Computed values

S hopping along Si⁰-Si³⁺-SiH2(for O) at a Si(111)/SiO2 interface, model E (entry 33: Si-Si 2.43 Å, Si-O-Si 131°) by PET-MAD (a learned potential) → energy change in the hop 0.719 eV, migration barrier 3.73 eV
oxygen on a monolayer of Re on Co on Re(0001) by PET-MAD (a learned potential) → O adsorption energy at 1/4 ML -4.80 eV, O adsorption energy from 1/4 to 1/2 ML -4.66 eV, O adsorption energy from 1/2 to 1 ML -3.89 eV, upright O vibration at 1/4 ML 546 cm⁻¹
Σ = 11 (332) CSL boundary in molybdenum with one O atom in each of voids 2 and 3 by PET-MAD (a learned potential) → segregation energy per defect -2.44 eV, excess volume 0.535 Å
atomic oxygen on a +5% strained Pd(111) surface by the mean of r2SCAN and BEEF-vdW → O adsorption energy at 1/4 ML -1.51 eV, O adsorption energy from 1/4 to 1/2 ML -0.97 eV, upright O vibration at 1/4 ML 369 cm⁻¹, energy of swapping the top two layers under oxygen 0.00 eV/atom
ruthenium (10$\bar{1}$3) grain boundary co-doped with carbon (interstitial site 1) and oxygen (tight substitutional site) by r2SCAN meta-GGA → segregation energy per defect -0.946 eV, boundary energy -0.567 J/m², excess volume 0.916 Å, specific resistance 0.6344 fΩ m²
phosphorus impurity occupying silicon site 2 in plane 5, surrounded by 4 Si, at an amorphous Ti$_{0.33}$Si$_{0.67}$ contact on silicon (sample 1) by r2SCAN meta-GGA → volume added by the dopant -0.876 Å³, energy left once the dopant is taken out 0.00082 eV, volume change left once the dopant is taken out, in size 0.21 Å³
Sb for Si in plane 1 (site 1, with 4 Si as neighbours) at a contact of amorphous Ni0.50Si0.50 on Si, sample 3 by r2SCAN (VASP, relaxed) → segregation energy from the bulk -1.11 eV, shift of the electron barrier -0.302 eV, volume added by the dopant 7.60 Å³
the insertion of CHI into H3C-GeH3 by OrbMol (a learned potential, on PBE0 structures) → insertion barrier 24.75 kJ/mol, reaction energy -370.14 kJ/mol, singlet-triplet gap of the attacker 11.09 kJ/mol
oxygen on Sc(0001) at +0.8% strain by PET-MAD (a learned potential) → O adsorption energy at 1/4 ML -7.58 eV, O adsorption energy from 1/4 to 1/2 ML -7.22 eV, O adsorption energy from 1/2 to 1 ML -7.21 eV, upright O vibration at 1/4 ML 395 cm⁻¹
sulfur impurity occupying silicon site 1 in plane 3, surrounded by 4 Si, at an amorphous Ti$_{0.50}$Si$_{0.50}$ contact on silicon (sample 14) by PET-MAD (a learned potential, unrelaxed) → segregation energy from the bulk -0.418 eV
tin impurity at germanium site 4 (layer 1, surrounded by 2 Ti and 2 Si atoms) in wide sample 5 of the junction between Si$_{0.5}$Ge$_{0.5}$ and amorphous Ti$_{0.50}$(Si,Ge)0.50 by PET-MAD (a learned potential, unrelaxed) → segregation energy from the bulk -0.504 eV
Se for Si in plane 4 (site 2, with 3 Ge and 1 Si as neighbours) at a contact of amorphous Ti0.33(Si,Ge)0.67 on Si0.5Ge0.5, sample 4 by r2SCAN (VASP, relaxed) → segregation energy from the bulk -0.22 eV, shift of the electron barrier -0.419 eV, volume added by the dopant 7.86 Å³